LuY2Al (P4/mmm) by DFT-PBEsol → formation energy -0.20 eV per atom